Simulation summary

When NaLaTi₂O₆ (Cmcm) is calculated with r2SCAN, the average surface energy γ_avg of the Wulff particle is 0.72 J/m², the percentage area of the main crystallographic form in the equilibrium habit is 46 %, the equilibrium morphology flatness is 1.92, the elongation of the equilibrium morphology is 1.13 and the formation energy ΔE_f for a 5 nm crystallite is -3.201 eV atom⁻¹.
We ran HSE06+D3 on CuBe2GaSe4 (I-42m) and found that its average volume per atom is 18.7 Å³ per atom.
When UMoO₆ (P1̄) is calculated with r2SCAN+rVV10, the magnetic moment is 0.00 μB/atom.
When a (102)-oriented ReOsSi₃ surface (P4̄c2) (terminated at a different atomic plane) is calculated with r2SCAN, the γ_surf is 1.58 J/m².
We ran DD-r2SCANH on ScF₃ (Pm3̄m) and found that its calculated E_g is 13.03 eV.
We ran r2SCAN on BiCd₂O₂(PO₄) (P2₁2₁2₁) and found that its average volume per atom is 14.2 Å³ per atom.
We ran r2SCAN on MgRh₂Ge (Fm3̄m) and found that its average volume per atom is 13.8 Å³ per atom.
We ran r2SCAN on Hf₂IrPt₄Au (P6̄2m) and found that its crystal density is 19.51 g cm⁻³, its cohesive energy (E_coh) is 6.69 eV atom⁻¹ and its electronic DOS g(E_F) is 0.282 per eV per atom.
We ran r2SCAN on AcPt₂Si₂ (C2/m) and found that its calculated E_g is 0.00 eV.
We ran PBE on the oxygen-bridged silicon dimer terminated by H₂N– (left) and –Cl (right) and found that its ΔE(strain + steric) is 0.11 eV per dimer.
When the (0001) surface of ZrCuGa (P63/mmc) is calculated with r2SCAN, the γ_surf is 1.85 J/m².
When TiHCl (R3̄m) is calculated with r2SCAN+rVV10, the E_f is -1.17 eV atom⁻¹.
When NbO2Br (P21/m) is calculated with r2SCAN+D4, the E_f is -2.38 eV atom⁻¹.
We ran r2SCAN on Sm₃Lu₆Pd₆H (R3) (spin-paired calculation) and found that its E_f is -0.74 eV atom⁻¹.
When Al2O3: the α-Al2O3(0001) surface with 1 C, 1 F, 1 O and 1 H added, structure 6f44d2 is calculated with PBEsol, the energy relative to the starting structure is -8.60 eV.
We ran r2SCAN on Na₂ZnSi₂O₆ (Fdd2) and found that its E_f is -2.55 eV atom⁻¹.
When BaInGaO4 (Pnma) is calculated with r2SCAN+rVV10, the hydrogenic donor ionization energy E_D is 13.62 meV, the donor Bohr radius is 28.1 Å and the static dielectric constant for point-charge screening is 18.9.
When BeSiAs2 (Pmc21) is calculated with r2SCAN, the E_f is -0.28 eV atom⁻¹.
When a (112̄1)-oriented ThRu₃Si₂ surface (P6/mmm) is calculated with r2SCAN+rVV10, the γ_surf is 2.18 J/m².
When a (101)-oriented BaNiSn surface (Pnma) (spin-paired calculation) is calculated with r2SCAN, the WF is 1.83 eV.
We ran r2SCAN on a (011̄1)-oriented Sr₂SF₂ surface (P3̄m1) and found that its γ_surf is 0.42 J/m².
When Y2H3Se (P4/nmm) is calculated with r2SCAN+rVV10, the E_f is -1.20 eV atom⁻¹.
We ran r2SCAN on ScOs₂SiC (Cmcm) and found that its E_f is -0.47 eV atom⁻¹.
We ran r2SCAN+rVV10 on SrAgSb (P4/nmm) and found that its crystal density is 6.33 g cm⁻³, its formation energy with respect to competing phases is 60 meV atom⁻¹, its cohesive energy (E_coh) is 3.45 eV atom⁻¹ and its electronic DOS g(E_F) is 0.02 per eV per atom.